We ran r2SCAN+rVV10 on monoclinic In2H2Te2SO11 (C2/c) and found that its electron density of states mass is 1.0 m_e, its effective density of conduction states at 300 K is 2.6e+19 per cm³, its distance to the next conduction band is 0.24 eV, its hole mass is 5.5 m_e, its hole density of states mass is 5.2 m_e and its effective density of valence states at 300 K is 2.9e+20 per cm³. We ran r2SCAN+rVV10 on K3SmAs2S8 (C2/c) and found that its electron density of states mass is 0.94 m_e, its effective density of conduction states at 300 K is 2.3e+19 per cm³, its distance to the next conduction band is 0.35 eV, its hole mass is 1.4 m_e, its hole density of states mass is 1.5 m_e and its effective density of valence states at 300 K is 4.7e+19 per cm³. We ran r2SCAN+U on orthorhombic LiMn3F7 (Cmcm) and found that its electron density of states mass is 0.56 m_e, its effective density of conduction states at 300 K is 1.1e+19 per cm³, its distance to the next conduction band of its spin is 1.10 eV, its hole mass is 11 m_e, its hole density of states mass is 9.6 m_e and its effective density of valence states at 300 K is 7.4e+20 per cm³. When orthorhombic KAgPO4 (Pna2_1) is calculated with r2SCAN meta-GGA, the electron density of states mass is 4.2 m_e, the effective density of conduction states at 300 K is 2.2e+20 per cm³, the distance to the next conduction band of its spin is 0.00 eV, the hole mass is 3.5 m_e, the hole density of states mass is 8.2 m_e and the effective density of valence states at 300 K is 5.9e+20 per cm³. We ran r2SCAN meta-GGA on triclinic InPuO4(OH)2 (P-1) and found that its electron density of states mass is 6.0 m_e, its effective density of conduction states at 300 K is 3.7e+20 per cm³, its distance to the next conduction band of its spin is 0.04 eV, its hole mass is 2.9 m_e, its hole density of states mass is 3.2 m_e and its effective density of valence states at 300 K is 1.4e+20 per cm³. When CaZnSiO4·H2O (Cc) is calculated with r2SCAN meta-GGA, the electron density of states mass is 0.49 m_e, the effective density of conduction states at 300 K is 8.7e+18 per cm³, the distance to the next conduction band is 2.70 eV, the hole mass is 8.7 m_e, the hole density of states mass is 8.4 m_e and the effective density of valence states at 300 K is 6.1e+20 per cm³. We ran r2SCAN+rVV10 on LiNd5Se8 (I-4) and found that its electron density of states mass is 0.57 m_e, its effective density of conduction states at 300 K is 1.1e+19 per cm³, its distance to the next conduction band is 0.13 eV, its hole mass is 0.89 m_e, its hole density of states mass is 3.0 m_e and its effective density of valence states at 300 K is 1.3e+20 per cm³. We ran r2SCAN+rVV10 on monoclinic Na2PrErTe4 (P2/m) and found that its electron density of states mass is 0.91 m_e, its effective density of conduction states at 300 K is 2.2e+19 per cm³, its distance to the next conduction band is 0.03 eV, its hole mass is 0.56 m_e, its hole density of states mass is 0.96 m_e and its effective density of valence states at 300 K is 2.4e+19 per cm³.